First-principles data

GGA-PBEsol predicts that Nb3Ru4Ir in I4/mmm has a formation energy of -0.2 eV per atom.
r²SCAN gives AuSnAs in R3m a formation energy of 0.0 eV per atom.
MACE-MPA-0 (machine-learned potential) gives TiMnAlGa in I4/mmm a formation energy of -0.3 eV per atom.
DFT-LDA predicts that orthorhombic YBO2Se in Cmc2_1, orthorhombic (remark: doubtful: it includes the strain energy of another functional's geometry) has a formation energy of -2.7 eV per atom.
PET-OMat-S (machine-learned potential) predicts that orthorhombic NbW in Cmme, orthorhombic has a formation energy of 0.0 eV per atom.
DFT-LDA gives rhombohedral BaPbTe2 in R-3m, rhombohedral a formation energy of -1.0 eV per atom.
HSE predicts that V2Zn5Pt in C222 has a formation energy of -0.2 eV per atom.
GGA-PBEsol gives tetragonal Ni3RhZr8 in P422, tetragonal a formation energy of -0.4 eV per atom.
PET-MAD-S 1.6+D3(BJ) (machine-learned potential) predicts that orthorhombic BaAg2SiS4 in I222, orthorhombic has a formation energy of -1.1 eV per atom.
TM gives tetragonal Hg2SnPbAs4 in I-42m, tetragonal a formation energy of 0.1 eV per atom.
MACE-MPA-0 (machine-learned potential) gives orthorhombic Ga3NP2 in Imm2, orthorhombic a formation energy of -0.3 eV per atom.
r²SCAN predicts that In5Ga3Sb8 in R3m has a formation energy of -0.2 eV per atom.
PET-OMAD-S (machine-learned potential) gives tetragonal CaPdAgSi2 in I-4m2, tetragonal a formation energy of -0.6 eV per atom.
DFT-LDA gives tetragonal SrLaRu2Sn2 in P4mm, tetragonal a formation energy of -0.4 eV per atom.
HSE gives Ir4Tl4AlB in C2/m a formation energy of -0.1 eV per atom.
SevenNet-0 (machine-learned potential) predicts that V6Mo3Mn2Cr in Cmmm has a formation energy of -0.2 eV per atom.
HSE predicts that cubic Cs2LiIrO6 in Fm-3m, cubic has a formation energy of -0.7 eV per atom.
DFT-LDA gives monoclinic AlInSe2 in Cm, monoclinic (remark: doubtful: it includes the strain energy of another functional's geometry) a formation energy of -0.6 eV per atom.
DFT-LDA gives orthorhombic W3Rh in Immm, orthorhombic (remark: doubtful: it includes the strain energy of another functional's geometry) a formation energy of 0.2 eV per atom.
SevenNet-l3i5+D3(BJ) (machine-learned potential) gives rhombohedral LuGaCO in R-3m, rhombohedral a formation energy of -1.5 eV per atom.
GGA-PBEsol gives rhombohedral Rb3AuC4N4 in R3c, rhombohedral a formation energy of -0.1 eV per atom.
optPBE-vdW gives HfZr2Ti3Nb3Pd3 in Cmm2 a formation energy of -0.3 eV per atom.
HSE gives cubic YTiPdCu in F-43m, cubic a formation energy of -0.4 eV per atom.
PET-OMat-S (machine-learned potential) gives hexagonal La2AgSi3 in P-6m2, hexagonal a formation energy of -0.6 eV per atom.
r²SCAN predicts that monoclinic In2AlGaAs2Sb2 in Pm, monoclinic has a formation energy of -0.3 eV per atom.
r²SCAN gives rhombohedral La4Ga2Al in R-3m, rhombohedral a formation energy of -0.4 eV per atom.
r2SCAN+rVV10 predicts that HfW4S10 in C2/m has a formation energy of -1.0 eV per atom.
GGA-PBEsol predicts that tetragonal Sr2Ca4GeO8 in I4/mmm, tetragonal has a formation energy of -2.7 eV per atom.
DFT-LDA gives InAlO3 in R32 (remark: doubtful: it includes the strain energy of another functional's geometry) a formation energy of -2.6 eV per atom.
WC gives trigonal Mg3Zn5S5Te3 in P3m1, trigonal (remark: doubtful: it includes the strain energy of another functional's geometry) a formation energy of -0.8 eV per atom.
r²SCAN gives PbSe2 in I4/mcm a formation energy of -0.4 eV per atom.
HSE06+D3(BJ) gives orthorhombic Hf4N4At3Br in Fmm2, orthorhombic a formation energy of -1.7 eV per atom.